HSE predicts that a film with its surfaces parallel to the (110) planes of PdNi4 (about 9 Å thick ({100} on the underlying cubic axes), with Pt for the outermost Pd) (remark: doubtful: the run may have ended in a false, metastable or unconverged electronic or spin state) has a net magnetization of 0.83 Bohr magnetons per atom.